DFT results

Calculations on the reaction [C4H9S]* + AlCl3 → Cl* + [C4H9S]AlCl2* at a full inhibitor layer of butanethiol (bound by BuSH → C4H9S* + ½ H2; 5.7 per nm²), less one molecule per cell, on bare Ru(0001) (1.57 nm² cell) with r²SCAN+rVV10 (remark: an unconfirmed saddle) yield a TS bond length of the reacting Al–S pair of 2.36 Å, a TS bond length of the reacting Al–Cl pair of 2.96 Å and a TS bond length of the reacting Cl–Ru pair of 2.60 Å.